Simulation summary

We ran r²SCAN on Fr4NaAg3S4 (space group C2/m) (at p = 4 GPa) and found that its distance from francium to the furthest atom in its first coordination sphere is 3.885 Å and its volume change is -15.25 %.